DFT results

1. Sr3MgGe2O8 (space group No. 14): DFT (r2SCAN) ρ_calc 4.32 g/cc, energy above the lowest-energy combination of other phases 31 meV atom⁻¹, atomization energy per atom 5.36 eV atom⁻¹